Q: What does TM give for AgCaSr (space group C2/m) (remark: doubtful: it includes the strain energy of another functional's geometry)?
A: The enthalpy of formation is -0.12 eV atom⁻¹.

Task: estimate the DFT-HSE06 result for Ge_As in As2Cu3Fr3 (space group R-3m) (1 in every 8 substituted) (remark: doubtful).
Answer: theoretical width of the largest electronic gap close to E_F 0.685 eV

Q: What does DFT-PBEsol give for KHgS (space group C2/m) (remark: doubtful)?
A: The average high-frequency dielectric constant is 6.527 and the zero-frequency electronic refractive index (directional average) is 2.555.

Q: What does DFT-HSE06 give for neutral La_i in H4La2Po (space group R-3m) (49-site supercell)?
A: The theoretical width of the largest electronic gap close to E_F is 0.780 eV, the theoretical HOMO-LUMO gap is 0.000 eV, the M_tot per cell is 1 μB and the maximum local spin moment is 0.276 μB.

Q: What does DFT-PBEsol give for Sb_As in AsPdY (space group P4/nmm) (1 in every 8 substituted)?
A: The average DOS within approximately ±0.4 eV of the Fermi level is 0.186 states/eV per atom.

Q: What does DFT (LDA) give for the (001) surface of HfS2 (space group Fd-3m) (7.7 Å film) (remark: doubtful: it includes the strain energy of another functional's geometry)?
A: The specific surface energy is 0.69 J/m2.

Q: What does HSE12s give for GeHfMo(100) surface (space group Pnma) (thickness t = 10.4 Å)?
A: The theoretical energy band gap is 0.00 eV.

Q: What does DFT-r2SCAN give for Ir_Al in chalcopyrite AlCuSe2 (space group I-42d) (1 in every 10 substituted)?
A: The M_tot per cell is 2 μB and the maximum local spin moment is 1.085 μB.

Task: estimate the DFT-HSE06 result for AsH2Li4PSr2 (space group Amm2).
Answer: V/N 16.6 Å3/atom

Task: estimate the r2SCAN+rVV10 result for neutral Vac_Hf in Fe9Hf2Sc (space group R-3m) (36 atoms per supercell, pure elements as reference) (remark: doubtful: it includes the strain energy of another functional's geometry).
Answer: defect formation energy 4.60 eV

Task: estimate the HSEsol result for a (110) thin film of HfPd2Sn (~9 Å thick).
Answer: E_vac − E_F 4.32 eV

Q: What does PET-MAD-S 1.6 (machine-learned potential) give for ordered In2Se0.5S0.5 (space group Pm)?
A: The ΔE_mix vs. Cmcm In2Se and Cmcm In2S is 4.924 meV per atom.

Task: estimate the PBEsol+DMFT result for a neutral Ir vacancy in HfIrCoAl (space group F-43m) (32-atom cell).
Answer: largest long-lived d-shell local moment in the paramagnetic state 0.727 μB and largest unscreened (instantaneous) d-shell local moment 1.523 μB

Q: What does optB88-vdW give for Bi_Se (site 7 of 7) in Mg3Se7Zn4 (space group R3m) (1 in every 21 substituted)?
A: The M_tot per cell is 1 μB and the maximum local spin moment is 0.557 μB.

Task: estimate the DFT-r2SCAN result for O3SnSr(110) surface (space group Cmcm) (thickness t = 12.2 Å).
Answer: specific surface energy 1.21 J/m2

Task: estimate the r2SCAN+rVV10 result for Fe4GaInY4 (space group C2/m).
Answer: average DOS within approximately ±0.4 eV of the Fermi level 0.809 states/eV per atom and ΔE_mix vs. Cmmm Y2Fe2In and Cmmm Y2Fe2Ga 8.829 meV per atom

Q: What does RPA@r2SCAN give for CsRbCa2H6 (space group Fm-3m)?
A: The ΔE_mix vs. Pm-3m RbCaH3 and Pm-3m CsCaH3 is 1.947 meV per atom.

Task: estimate the DFT-PBEsol result for neutral Vac_Ge in Co7Ge6Ti4 (space group Im-3m) (34-site supercell).
Answer: average outward displacement of the defect's nearest neighbors -0.025 Å and max. displacement of host atoms 0.277 Å

Q: What does v2-sregTM give for the (100) surface of Co2NiAl5 (space group I4mm) (9.9 Å film)?
A: The average DOS within approximately ±0.2 eV of the Fermi level is 0.516 states/eV per atom.

Q: What does DFT-HSE06 give for the (100) surface of Pd4Ni5 (space group I4/mmm) (7.8 Å film) (remark: doubtful)?
A: The E_vac − E_F is 4.26 eV.

Task: estimate the TASK result for Cs2Te3(100) surface (space group Immm) (thickness t = 4.4 Å).
Answer: ionization energy 3.34 eV

Task: estimate the vdW-DF-cx result for neutral Vac_Mg (next to 12 Mg) in Mg14SbSi (space group P-6m2) (32 atoms per supercell, pure elements as reference) (remark: doubtful: it includes the strain energy of another functional's geometry).
Answer: defect formation energy 1.01 eV

Q: What does DFT-PBEsol give for As_Sb in I3SbZn3 (space group Pm) (1 in every 4 substituted)?
A: The energy of substitution is -0.45 eV.

Task: estimate the DFT-HSE06 result for Al_Cd (site 2 of 3) in ordered Cd0.5Zn0.5Te (space group C2) (1 in every 9 substituted) (remark: doubtful).
Answer: energy of substitution 1.29 eV